DFT results

| Compound | Space group | System | Functional | Remark | WF [eV] |
|---|---|---|---|---|---|
| BiIn3Te6 | - | Te_In (q = 0) (6-fold site) in a sheet, 40-atom host supercell | DFT (PBEsol) | doubtful | 4.28 |
| LiPdH | P4/mmm | (110) surface, 3.9 Å film | DFT (PBEsol) | - | 4.44 |
| monoclinic Mn2Ag2AlS6(010) surface | C2/m | 10.1 Å thin film | DFT (PBEsol) | - | 5.40 |
| triclinic Fe2Sn13(100) surface | P-1 | 13.6 Å thin film | N12 | - | 3.83 |
| Sr2MgZn | P4/mmm | (110) surface, 11.0 Å film | DFT-LDA | - | 2.82 |
| monoclinic PdNi3(010) surface | C2/m | 7.7 Å thin film | r2SCAN meta-GGA | - | 4.30 |
| Cr2ZnC | R-3m | (11-20) surface, 5.6 Å film | r2SCAN meta-GGA | - | 4.15 |
| MgScRhPd | - | (110)-oriented film, ca. 11 Å thick | r2SCAN meta-GGA | - | 4.04 |